Computed values

Calculations on a single Br atom inserted into amorphous TiSi (in one cell, at the highest saddle of the easiest endless path, with nearby atoms Ti 2.42, Ti 2.52, Ti 2.55, Si 2.56, Ti 2.56, Si 2.77, Ti 2.77 Å away) with r2SCAN (remark: a learned potential made the glass) yield a Bader charge of Br of -0.95 e, a rough partial volume of Br of 26.7 Å³ and a largest displacement of a host atom (one of Si) of 1.20 Å.